Simulation summary

Crystal  Symmetry  Method  MLFF-relaxed volume [Å³/atom]  Formation energy E_f from a purely MLIP-based relaxation [eV atom⁻¹]  Energy above hull after MLIP-only relaxation [meV per atom]
Rh2CuH3  No. 166  a learned potential, which relaxed it where DFT didn't  8.21  0.081  90
ScZrBTe  R3m  a learned potential, which relaxed it where DFT didn't  19.34  -0.814  248
Nb5As2I8  C2/m  a learned potential, which relaxed it where DFT didn't  30.70  -0.579  119
Ti2RhBe3  No. 166  a learned potential, which relaxed it where DFT didn't  11.94  -0.365  84
KC2N3  P2/c  a learned potential, which relaxed it where DFT didn't  12.88  -0.151  81
LiBa2S2Br2  No. 139  a learned potential, which relaxed it where DFT didn't  27.06  -2.025  134
MgNiSi  No. 189  a learned potential, which relaxed it where DFT didn't  14.06  -0.311  105
Li2BeSi  No. 194  a learned potential, which relaxed it where DFT didn't  13.78  -0.220  -25
Zr4PdSb  No. 125  the learned potential PET-MAD, at its own relaxed structure and not DFT's  21.82  -0.606  23
Sc3Nb3Ge2B  No. 189  a learned potential, which relaxed it where DFT didn't  17.25  -0.506  203
LaOsH8  No. 119  a learned potential, which relaxed it where DFT didn't  7.49  -0.202  110
RbCu4P3  No. 123  a learned potential, which relaxed it where DFT didn't  17.66  -0.097  124
Hf2NSe  No. 194  a learned potential, which relaxed it where DFT didn't  15.20  -1.514  155
LiIr2B  R3m  the learned potential PET-MAD, at its own relaxed structure and not DFT's  12.19  -0.275  163
La2NiIrSi2  Imm2  the learned potential PET-OMATPES, at its own relaxed structure and not DFT's  21.10  -0.895  33
NaTi2BS2  No. 164  a learned potential, which relaxed it where DFT didn't  15.18  -1.174  216